| Compound | Symmetry | Method | ΔEf [eV/atom] | experimental value |
|---|---|---|---|---|
| GaAsO4 | C2221 | r2SCAN+rVV10 | -1.67 | GaAsO4 (P3121): formation enthalpy -240.6 kcal/mol (298 K) |